crystal	symmetry	theory	calculated fundamental gap from G0W0 without electron–hole interaction [eV]
antifluorite beryllium carbide	-	G0W0@r2SCAN, before the exciton	2.22
(S4)(S6)(As4O6)2	Cm, #8	G0W0@r2SCAN, before the exciton	2.62
Si3O6I	R-3m	G0W0@r2SCAN, before the exciton	5.00
TeSeO4	Ima2, #46	G0W0@r2SCAN, before the exciton	4.97
KMgHF2	Pmma, #51	G0W0@r2SCAN, before the exciton	8.48
C12H11BNF3	P1	G0W0@r2SCAN, before the exciton	4.24
LaAgTi2O6	R32, #155	G0W0@r2SCAN, before the exciton	3.18